{"formula": "free-standing (100) slab of polar orthorhombic (Pca21) Hf0.5Zr0.5O2 with 6 cation layers", "case": "polar axis c, Hf and Zr in alternate planes, at +3% biaxial strain, bare", "xc": "r2SCAN+rVV10", "remark": "not checked against measurements", "ΔE_bulk of the parent crystal at the same strain vs. the strain-free m-phase (P21/c) [meV per cation]": 122.6}
{"formula": "gaseous TiCl4(NH3)", "case": "name: amminetetrachlorotitanium", "xc": "ωB97X-D3(BJ)", "maximum bond angle θ(Cl-Ti-N) [°]": 180}
{"formula": "the aqueous cleavage of the Hf-O bond of Hf(OH)3-OTi(OH)3 (a cluster model of doped or mixed HfO2) by HCl", "case": "3 further explicit waters, etchant at 1 mol/L, its parts already together, a path on which the metal first binds the new group", "xc": "r2SCAN-D4/SMD//B3LYP-D4", "remark": "this method missed its lab check; the metal has fewer neighbors than in many solids, so may react far more easily than its film; the metal may hold too few waters; ωB97M-V's barriers on metals are below measured ones; forms with a further bridge, which can be much lower, were left out", "Gibbs free energy barrier at 25 °C (largest rise from the reactants or any preceding minimum) [kJ mol⁻¹]": 74.1, "log10 k (Eyring, per bond, k in s⁻¹, 25 °C, 1 M preassociated etchant)": -0.2}
{"formula": "ruthenium aluminide (RuAl)", "sg": "Pm-3m, #221", "case": "Ru–vacancy pair on the Al sublattice", "xc": "r2SCAN meta-GGA", "remark": "this method missed its lab check on diffusion in compounds; its lowest form is Ru vacancy plus 2 × Ru on Al's site; uses lower magnetic states in which it wasn't relaxed", "activation energy for migration [eV]": 2.80, "sum of defect formation energy and migration barrier, stoichiometric crystal at 300 °C [eV]": 5.89, "activated-state energy for the defect jump, measured from the unreconstructed structure [eV]": 1.52}
{"formula": "the aqueous cleavage of the B-N bond of B(OH)2-NHB(NH2)2 (a cluster model of boron nitride) by water (helped by H3PO4)", "case": "3 further explicit waters, etchant at 1 mol/L, associative path", "xc": "PBE0-D3(BJ)/SMD//B3LYP-D4", "remark": "this method missed its lab check", "Gibbs free energy barrier at 25 °C (largest rise from the reactants or any preceding minimum) [kJ mol⁻¹]": 49.3, "log10 of the per-bond transition state theory rate in s⁻¹ at 25 °C in 1 M etchant": 4.2}
{"formula": "gaseous SbH2(SiMe3)", "xc": "PBE0-D3(BJ)", "interatomic distance between the central antimony atom and the hydrogen atom of the ligand [angstrom]": 1.710, "interatomic distance between the central antimony atom and the silicon atom of the ligand [angstrom]": 2.587, "IAO partial charge of the central Sb atom [e]": 0.09, "central-atom Sb charge from Bader charge analysis [e]": 0.47}
{"formula": "amorphous InGaZnO4 (cooled at 3 K/ps)", "case": "In atom (bonded to 5 O; to 6 O without the defect; 1.89 Å from the defect) at an O vacancy (charge 0; the missing O was bonded to 2 In and 1 Zn; nearest metals Zn at 1.6 Å, In at 1.9 Å, In at 1.9 Å, Ga at 3.3 Å and Zn at 3.6 Å)", "xc": "HSE06 on r2SCAN geometries", "remark": "such values missed their lab check, which had only other elements; a learned potential made the glass", "quadrupole coupling constant C_Q of ¹¹⁵In [MHz]": 145}
{"formula": "methylated a-SiO2 (SiOCH model) with 2.8 Si-CH3 and 1.4 OH per nm²", "case": "pentakis(dimethylamido)tantalum adsorbed, 1.45 nm² cell", "xc": "ωB97M-V//r2SCAN+rVV10", "remark": "not checked against measurements; one patch of a glass that a learned potential made; the slab may have a lower form", "adsorption energy for molecular (undissociated) adsorption, negative if favorable [eV]": -0.99}
{"formula": "threefold-coordinated Ga with a dangling bond, bonded to two As and one O, near the interface of Al2O3 on the Ga-terminated GaAs(001) surface", "case": "0.8 Å into the GaAs from interface 1, the upper cation-terminated (001) face of GaAs against Al2O3, total charge 0, reaction: Ga-H → H in one of that atom's back bonds", "xc": "RPBE", "remark": "one path at one site in one model; not checked against measurements", "ΔE‡ (forward) [eV]": 1.60, "reverse energy barrier [eV]": 0.32, "reaction energy [eV]": 1.28}
{"formula": "mono-Cl-terminated Si(100)-(2×1) (one Cl bonded to each dimer atom)", "case": "etch step (*Ge)SiCl3 + Cl2(g) → *GeCl + SiCl4(g) (Cl2 breaking the last Si-Ge back bond; once the site has reacted with 2 Cl2; Ge in place of three of the site's Si neighbours), 1.18 nm² cell", "xc": "r2SCAN+rVV10", "remark": "includes the strain of a crowded layer", "Ge-Cl distance of the newly formed bond in the product [angstrom]": 2.24}
{"formula": "amorphous Si3N4, surface groups: 4.3 NH2/nm² + 4.3 NH/nm²", "case": "reaction Mo(MeCp)(CO)2(NO) → Mo(MeCp)(CO)(NO)* + CO (Mo(MeCp)(CO)2(NO) = dicarbonyl(methylcyclopentadienyl)(nitrosyl)molybdenum), 1.16 nm² cell, gas at 10 Pa", "xc": "transition-state theory on HSE06-D3(BJ)//r2SCAN+rVV10", "remark": "r2SCAN+rVV10 missed its lab check on sticking probabilities; its edge-sharing tetrahedra may be unusually reactive; one patch of a glass that a learned potential made; the slab has a lower form", "Arrhenius Ea of the reaction from the adsorbed state at 250 °C [eV]": 1.26, "log10 k_fwd (k_fwd in s⁻¹, adsorbed reactant) at 250 °C": 0.4, "log10 kr (reverse reaction, kr in s⁻¹) at 250 °C": 6.1, "log10 of the probability of reaction per gas-surface collision at 250 °C": -9.1}
{"formula": "CuAl", "sg": "C2/m", "case": "Cu vacancy, the 4i Cu site whose nearest neighbor is Al at 2.49 Å, cell with β = 125°", "xc": "r2SCAN + defect scattering theory", "remark": "not checked against measurements", "Δρ0,avg/c in the dilute limit [μΩ cm per at.%]": 2.86, "dilute-limit defect resistivity per at.% for current along a [μΩ cm per at.%]": 3.20, "residual resistivity increase per at.% of defects along [010], dilute limit [μΩ cm per at.%]": 2.57, "out-of-plane (c-axis) residual resistivity per at.%, dilute limit [μΩ cm per at.%]": 2.57}